| Compound | Case | Method | Remark | Thermochemical threshold energy at 0 K [eV] |
|---|---|---|---|---|
| gas-phase dissociative ionization e⁻ + ZnCl(Me-amd) → Zn(Me-amd)⁺ + Cl + 2 e⁻ | Me-amd: N,N'-dimethylacetamidinato | ωB97M-V//ωB97X-D3(BJ) | not checked against measurements | 11.23 |